Calculated properties

r2SCAN, quasi-harmonic to first order gives kesterite Ag2ZnGeS4 [I-4, #82] a mode-averaged Grüneisen parameter at 300 K calculated with the r²SCAN functional of 0.83 and a r2SCAN thermal pressure coefficient at 300 K of 1.45 MPa/K.